DFT results

rev-vdW-DF2 predicts that ordered Mg₀.₇₅Cd₀.₂₅O (space group No. 221) (-1% (110) biaxial strain) has a V/N of 10.6 Å3/atom.
PET-OMAD-S (machine-learned potential) gives ordered Si₀.₅Ge₀.₅ (space group No. 164) a V/N of 21.2 Å3/atom.
MACE-MPA-0 (machine-learned potential) predicts that Ba2 O3 Pd1 (space group No. 71) (+1.5% (001) biaxial strain) has an E(ε) − E(0) of 3.215 meV atom⁻¹ and an average in-plane stress (tensile positive) of 1.827 GPa.
PBE+D3(BJ) gives CuSe2NbO7 (space group Cmcm) a lowest zone-center optical phonon frequency (negative if imaginary) of -151.3 cm^-1.
PBE+D3(BJ) predicts that alpha-Sn (space group Fd-3m) (remark: doubtful) has a D(E) averaged from about 0.2 eV below to about 0.2 eV above E_F of 0.061 states/eV per atom.
DFT-PBEsol gives Hf1 N2 V1 (space group No. 123) a V/N of 10.1 Å3/atom.
DFT-PBE predicts that ordered Ta₀.₅Nb₀.₅N (space group No. 25) (+1% (010) biaxial strain) has an E(ε) − E(0) of 4.683 meV atom⁻¹ and an average in-plane stress (tensile positive) of 7.046 GPa.
DFT-PBEsol predicts that TiGeO4 (space group Pnc2) (on the lattice of SnGeO4) has an average nearest-neighbor distance of 1.925 Å and an average distance from the Ti site to its 6 nearest neighbors of 2.016 Å.
DFT-PBEsol gives Nb1 O5 W1 (space group No. 107) (P = 6 GPa) a cell parameter a of 5.225 Å, a cell length c of 8.999 Å, a ρ_calc of 4.823 g cm⁻³, an average nearest-neighbor distance of 1.852 Å, a shortest Nb nearest-neighbour distance of 1.866 Å and a longest Nb bond length in the first coordination shell of 1.916 Å.
HSE06@PBE predicts that ordered In₀.₅Ga₀.₅Se (space group No. 23) (same cell size and shape as InGaTe₂) has a calculated E_g^dir of 1.032 eV.
r2SCAN+D3(BJ) predicts that Sn7ZnO8 (space group Pmm2) (-1.5% biaxial strain in the (001) plane) has a conduction-band effective mass of 0.43 mₑ.
MACE-MPA-0 (machine-learned potential) predicts that Hg2SbCl (space group R3m) has a V/N of 35.6 Å3/atom.
GW (G₀W₀@PBE) predicts that elpasolite Cs2LiLaCl6 (space group Fm-3m) (remark: doubtful: the result may have an error that comes from the set-up or the analysis) has a calculated E_g^dir of 10.35 eV.
optB88-vdW predicts that YPtBi (space group F-43m) (remark: without LO-TO splitting) has a maximum zone-center phonon frequency (no LO-TO splitting) of 156 cm^-1.
DFT-r2SCAN gives Na1 O6 Te2 (space group No. 227) a D(E) averaged from about 0.4 eV below to about 0.4 eV above E_F of 0.062 states/eV per atom.
PET-OMat-S (machine-learned potential) predicts that InGa2P2Sb (space group I-4m2) has a lowest zone-center optical phonon frequency (negative if imaginary) of 60.60 cm^-1.
DFT-PBEsol gives BaLiTeF (space group P4/nmm) (-2.4% biaxial strain in the (110) plane, other dimensions held) an E(ε) − E(0) of 8.119 meV atom⁻¹ and an average in-plane stress (tensile positive) of -2.351 GPa.
LDA+SOC predicts that WTaSTe3 (space group P3m1) (at 4 GPa) has a D(E) averaged from about 0.2 eV below to about 0.2 eV above E_F of 0.637 states/eV per atom.
DFT-PBE gives Ge6 N8 Sr1 (space group No. 44) a calculated E_g^dir of 3.275 eV.
PBE+D3(BJ) predicts that Ba1 I2 (space group No. 164) has an energy difference ΔE with respect to the P6̄2m phase of 92.50 meV atom⁻¹.
DFT-PBE gives Au1 Pb4 Rh1 (space group No. 97) a D(E) averaged from about 0.2 eV below to about 0.2 eV above E_F of 0.538 states/eV per atom.
HSE06@PBE predicts that B4 N3 P1 (space group No. 8) (-0.75% (001) biaxial strain) has a calculated energy gap of 1.99 eV.
SevenNet-l3i5 (machine-learned potential) predicts that Ag1 C2 K1 Mo2 (space group No. 187) (-0.75% uniaxial strain parallel to [0001]) has a V/N of 16.1 Å3/atom.
DFT-PBE predicts that Ni5 Sc1 (space group No. 191) (+2.4% equibiaxial strain in (101̄0), other strain components zero) has a total magnetic moment per atom of 0.26 μ_B/atom.
DFT-PBE predicts that ordered Sn₀.₅Si₀.₅O₂ (space group No. 82) (remark: doubtful) has a harmonic average of the effective mass of holes over crystal directions of 5.001 mₑ.
DFT-PBEsol predicts that Co2Pd (space group Immm) has a V/N of 11.9 Å3/atom.
Stillinger-Weber (force field) gives 4H-ZnS (initially P63mc, polymorph 2) an E − E(P63mc, form 1) of -0.02 meV atom⁻¹.
DFT-PBE predicts that Mg1 O3 Zn2 (space group No. 156) (-1.5% (0001) biaxial strain) has a harmonic average of the effective mass of holes over crystal directions of 0.822 mₑ, an E(ε) − E(0) of 3.838 meV atom⁻¹ and an average in-plane stress (tensile positive) of -3.241 GPa.
DFT-HSE06 predicts that stannite CuZn₂InSe₄ (P = 0.5 GPa) has a calculated E_g^dir of 1.322 eV.
PBE+D3(BJ) predicts that HfTaSe4 (space group P2/m) has a ΔH_f of -1.04 eV atom⁻¹.
DFT (LDA) gives ordered W₀.₅Mo₀.₅N (space group No. 156) (-1% (101̄0) biaxial strain) a D(E) averaged from about 0.2 eV below to about 0.2 eV above E_F of 0.336 states/eV per atom.
DFT (LDA) predicts that Hf2 Li1 (space group No. 139) has a lowest zone-center optical phonon frequency (negative if imaginary) of 127.0 cm^-1.